{"compound": "Ba3YWAs5", "space_group": "P-1", "method": "r²SCAN", "density [g/cc]": 5.45, "formation energy with respect to competing phases [meV atom⁻¹]": 96, "cohesion energy [eV per atom]": 4.36}
{"compound": "cubic Co1 Mg1", "space_group": "Fd-3m", "method": "r²SCAN", "density [g/cc]": 4.54, "formation energy with respect to competing phases [meV atom⁻¹]": 41, "cohesion energy [eV per atom]": 3.18, "DOS at EF [per eV per atom]": 0.75}
{"compound": "rhombohedral B2 Ca1 O6 Pb1", "space_group": "R-3", "method": "r²SCAN", "density [g/cc]": 5.20, "formation energy with respect to competing phases [meV atom⁻¹]": -11, "cohesion energy [eV per atom]": 5.79}
{"compound": "tetragonal CuCl2 (cupric chloride)", "space_group": "I41/a", "experimental value": "CuCl2 (phase not stated): density = 3.4 g/cm³ (monoclinic)", "method": "r2SCAN+U", "density [g/cc]": 3.40, "formation energy with respect to competing phases [meV atom⁻¹]": 28}
{"compound": "B20 TcSi", "experimental value": "density = 7.848 g/cm³ (X-ray)", "method": "r²SCAN", "density [g/cc]": 7.84, "formation energy with respect to competing phases [meV atom⁻¹]": -17, "cohesion energy [eV per atom]": 5.99, "DOS at EF [per eV per atom]": 0.68}
{"compound": "monoclinic Al1 Cu2 O4 Sc1", "space_group": "C2/c", "method": "r²SCAN", "density [g/cc]": 4.85, "formation energy with respect to competing phases [meV atom⁻¹]": 45, "cohesion energy [eV per atom]": 5.75}
{"compound": "hexagonal Hf1 O3 Zn1", "space_group": "P63mc", "method": "r²SCAN", "density [g/cc]": 8.26, "formation energy with respect to competing phases [meV atom⁻¹]": 151, "cohesion energy [eV per atom]": 6.06}
{"compound": "orthorhombic Li5 N1", "space_group": "Pmmm", "method": "r²SCAN", "density [g/cc]": 0.92, "formation energy with respect to competing phases [meV atom⁻¹]": 16, "cohesion energy [eV per atom]": 2.39, "DOS at EF [per eV per atom]": 0.16}
{"compound": "Mo3O8", "space_group": "C2/m", "method": "r2SCAN+U", "density [g/cc]": 4.00, "formation energy with respect to competing phases [meV atom⁻¹]": 30}
{"compound": "ZnGaAlO4", "space_group": "P3m1", "method": "r²SCAN", "density [g/cc]": 5.31, "formation energy with respect to competing phases [meV atom⁻¹]": 109, "cohesion energy [eV per atom]": 5.10}
{"compound": "monoclinic Bi2 Te5 W1", "space_group": "C2", "method": "r2SCAN+rVV10", "density [g/cc]": 7.91, "formation energy with respect to competing phases [meV atom⁻¹]": 61, "cohesion energy [eV per atom]": 3.40}
{"compound": "rhombohedral Ga1 O3 Ta1", "space_group": "R3m", "method": "r²SCAN", "density [g/cc]": 7.74, "cohesion energy [eV per atom]": 6.13}